bare GaAs(110) surface, reaction Hf(NMe2)4 → Hf(NMe2)3* + NMe2* (dissociative adsorption), A = 1.35 nm² per surface cell
functional: r2SCAN+rVV10
remark: the saddle may be that of another motion
transition-state interatomic distance of the Hf–As bond made in the reaction: 2.75 angstrom
transition-state interatomic distance of the N–Ga bond made in the reaction: 1.89 angstrom
transition-state interatomic distance of the Hf–N bond broken in the reaction: 3.47 angstrom
lower bound on the size of the imaginary frequency along the reaction coordinate at the TS: 31 1/cm